First-principles data

* clean TiN(100) versus amorphous SiO2 with a surface OH density of 4.1 per nm², initial uptake of tricarbonyl(trimethylenemethane)ruthenium after the inhibitor butyltrihydroxysilane (100 Pa; a full layer wherever it stays), gas-phase precursor at a pressure of 10 Pa: transition-state theory on r2SCAN+rVV10 (no better than guessing on published processes) (remark: this method missed its lab check on sticking probabilities; first steps on ideal surfaces, not a film's selectivity; one patch of a glass that a learned potential made; the limits are for a further step that takes 1 s or no time; the reference surface relaxed to a lower form; the slab has a lower form; this approach missed its lab check on selectivity; uptake on SiO2 may be too high; uptake on TiN(100) may be too low) lower end of the estimated range of log10 of the TiN(100) versus SiO2 uptake-rate ratio at 150 °C -93.2, lower end of the estimated range of log10 of the TiN(100) versus SiO2 uptake-rate ratio at 250 °C -75.5, lower end of the estimated range of log10 of the TiN(100) versus SiO2 uptake-rate ratio at 350 °C -63.5, log10(r_TiN(100)/r_SiO2) upper bound (150 °C) -82.5, log10(r_TiN(100)/r_SiO2) upper bound (250 °C) -65.0, log10(r_TiN(100)/r_SiO2) upper bound (350 °C) -54.7